Simulation summary

Within r2SCAN, the (121) orthorhombic MgF2 surface (space group No. 61) is found to have an ionisation energy of 8.9 eV.